DFT results

[ωB97M-V//ωB97X-D3(BJ)] the gas-phase dissociation SiMe3(iBu) → SiMe2(iBu) + CH3 (remark: not checked against measurements): bond strength (BDE, 0 K) = 4.00 eV
[CCSD(T)//ωB97X-D3(BJ)] gas-phase dissociation SiEt(OMe) → Si(OMe) + C2H5 (remark: not checked against measurements): bond strength (BDE, 0 K) = 2.96 eV
[ωB97M-V//ωB97X-D3(BJ)] gas-phase dissociation GaMe3(CO) → GaMe2(CO) + CH3 (remark: not checked against measurements): bond strength (BDE, 0 K) = 3.06 eV
[r2SCAN-D4//ωB97X-D3(BJ)] removal of NH2 from gaseous Nb(NH2)5 to leave Nb(NH2)4 (remark: not checked against measurements): bond strength (BDE, 0 K) = 2.78 eV
[r2SCAN-D4//ωB97X-D3(BJ)] gas-phase dissociation Zr(MeCp)2Me(OMe) → Zr(MeCp)2Me + OCH3 (remark: not checked against measurements): bond strength (BDE, 0 K) = 4.18 eV
[B2GP-PLYP-D3(BJ)//ωB97X-D3(BJ)] gas-phase dissociation HfH(NMe2)2 → Hf(NMe2)2 + H (remark: not checked against measurements): bond strength (BDE, 0 K) = 2.91 eV
[ωB97M-V//ωB97X-D3(BJ)] gas-phase dissociation Sn(NMe2)4 → Sn(NMe2)3 + NMe2 (remark: not checked against measurements): bond strength (BDE, 0 K) = 2.42 eV
[CCSD(T)//ωB97X-D3(BJ)] the gas-phase dissociation FeF → Fe + F (remark: not checked against measurements; a ground state's spin is unsure): bond strength (BDE, 0 K) = 4.71 eV
[CCSD(T)//ωB97X-D3(BJ)] gas-phase dissociation AlH(SiMe3) → AlH + SiMe3 (remark: not checked against measurements): bond strength (BDE, 0 K) = 1.50 eV
[B2GP-PLYP-D3(BJ)//ωB97X-D3(BJ)] removal of one bromine atom from an isolated CrOBr2 molecule to leave CrOBr (remark: not checked against measurements; spin-contaminated): bond strength (BDE, 0 K) = 3.53 eV
[ωB97M-V//ωB97X-D3(BJ)] removal of one fluorine atom from an isolated CoHF2 molecule to leave CoHF (remark: not checked against measurements): bond strength (BDE, 0 K) = 3.56 eV
[CCSD(T)//ωB97X-D3(BJ)] bond breaking in a free NbS molecule to give neutral Nb and S atoms (remark: not checked against measurements; some of this molecule's thresholds have a large triples correction): bond strength (BDE, 0 K) = 5.48 eV
[r2SCAN-D4//ωB97X-D3(BJ)] gas-phase dissociation CuF(dmap) → Cu(dmap) + F, dmap: 1-dimethylamino-2-propoxo (remark: not checked against measurements): bond strength (BDE, 0 K) = 4.88 eV
[r2SCAN-D4//ωB97X-D3(BJ)] gas-phase dissociation HfCl3(OiPr) → HfCl3 + OiPr (remark: not checked against measurements): bond strength (BDE, 0 K) = 5.30 eV
[B2GP-PLYP-D3(BJ)//ωB97X-D3(BJ)] gas-phase dissociation InMe2(iPr) → InMe2 + iPr (remark: not checked against measurements): bond strength (BDE, 0 K) = 2.25 eV
[ωB97M-V//ωB97X-D3(BJ)] removal of one hydrogen atom from an isolated C6HF5 molecule to leave C6F5, parent molecule: pentafluorobenzene (remark: not checked against measurements): bond strength (BDE, 0 K) = 5.10 eV
[ωB97M-V//ωB97X-D3(BJ)] bond breaking in a free PCl molecule to give neutral P and Cl atoms (remark: not checked against measurements): bond strength (BDE, 0 K) = 3.43 eV
[CCSD(T)//ωB97X-D3(BJ)] the gas-phase dissociation AlCl2(OH) → AlCl(OH) + Cl (remark: not checked against measurements): bond strength (BDE, 0 K) = 5.04 eV
[ωB97M-V//ωB97X-D3(BJ)] gas-phase dissociation MoCpMe(CO)3 → MoMe(CO)3 + Cp (remark: not checked against measurements): bond strength (BDE, 0 K) = 4.22 eV
[r2SCAN-D4//ωB97X-D3(BJ)] gas-phase dissociation NiMe → Ni + CH3 (remark: not checked against measurements; the double hybrid and the other functionals disagree; an electronic state is unsure): bond strength (BDE, 0 K) = 2.41 eV
[PBE0-D3(BJ)//ωB97X-D3(BJ)] gas-phase dissociation Sn(NEtMe)4 → Sn(NEtMe)3 + NEtMe (remark: not checked against measurements): bond strength (BDE, 0 K) = 2.20 eV
[CCSD(T)//ωB97X-D3(BJ)] removal of one chlorine atom from an isolated TaHCl4 molecule to leave TaHCl3 (remark: not checked against measurements): bond strength (BDE, 0 K) = 3.95 eV
[ωB97M-V//ωB97X-D3(BJ)] reaction C2N2(g) → 2 CN(g), parent molecule: cyanogen (remark: not checked against measurements; unsure, as CCSD(T) disagrees): bond strength (BDE, 0 K) = 6.36 eV
[r2SCAN-D4//ωB97X-D3(BJ)] removal of OH from gaseous MnO(OH)2 to leave MnO(OH) (remark: not checked against measurements): bond strength (BDE, 0 K) = 3.79 eV
[B2GP-PLYP-D3(BJ)//ωB97X-D3(BJ)] bond breaking in a free ZrI molecule to give neutral Zr and I atoms (remark: not checked against measurements; includes a large, rough spin-orbit shift; a ground state's spin is unsure; an atom's spin-orbit lowering may be too small): bond strength (BDE, 0 K) = 3.32 eV
[PBE0-D3(BJ)//ωB97X-D3(BJ)] gas-phase dissociation SnMe(vinyl) → SnMe + C2H3 (remark: not checked against measurements): bond strength (BDE, 0 K) = 2.71 eV
[ωB97M-V//ωB97X-D3(BJ)] gas-phase dissociation ZrCl4(OMe2) → ZrCl3(OMe2) + Cl (remark: not checked against measurements): bond strength (BDE, 0 K) = 4.68 eV
[CCSD(T)//ωB97X-D3(BJ)] gas-phase dissociation TiCpCl → TiCp + Cl (remark: not checked against measurements; a ground state's spin is unsure): bond strength (BDE, 0 K) = 5.51 eV
[ωB97M-V//ωB97X-D3(BJ)] the gas-phase dissociation (CH2SiH3)2 → SiH3CH2CH2SiH2 + H, parent molecule: 1,4-disilabutane (remark: not checked against measurements): bond strength (BDE, 0 K) = 3.95 eV
[r2SCAN-D4//ωB97X-D3(BJ)] removal of one oxygen atom from an isolated GeO2 molecule to leave GeO (remark: not checked against measurements): bond strength (BDE, 0 K) = 3.15 eV
[ωB97M-V//ωB97X-D3(BJ)] removal of one fluorine atom from an isolated BF2(NH3) molecule to leave BF(NH3) (remark: not checked against measurements; a ligand is only loosely held, with no true bond): bond strength (BDE, 0 K) = 5.42 eV
[B2GP-PLYP-D3(BJ)//ωB97X-D3(BJ)] the gas-phase dissociation TiCpCl3 → TiCpCl2 + Cl (remark: not checked against measurements): bond strength (BDE, 0 K) = 3.84 eV